DFT results

According to DFT-r2SCAN, ZnBeO2 in Pna2_1, no. 33 has an average volume per atom of 9 A^3/atom.